Calculated properties

HSE06 predicts that BaGe2O5 (space group Cmce) (temperature: 300) has a κL along the highest-κL direction (BTE, HSE06, 300 K) of 5.67 W m-1 K-1, an isotopically pure mean κL at 300 K (HSE06, BTE) of 4.12 W m-1 K-1, a relative contribution of four-phonon processes to the scattering of heat-carrying modes at 300 K, from the Boltzmann transport equation with HSE06 of 6.7 %, a phonon mean free path at 50% cumulative lattice thermal conductivity at 300 K (BTE, HSE06) of 29.6 nm, a HSE06 lattice thermal conductivity in the a direction at 300 K from the phonon BTE of 5.67 W m-1 K-1 and a κph,b (300 K, HSE06 BTE) of 4.56 W m-1 K-1.
HSE06 gives GaMg2AsN4 (space group Pmn2_1) an E_f of -0.54 eV atom⁻¹.
r2SCAN gives the CrB-type SrGe (0 1 0) surface a work function Φ of 1.85 eV.
r2SCAN gives the ordered Sr0.75Ca0.25O (1 0 0) surface (space group Imm2) a surface energy σ of 0.70 J m-2.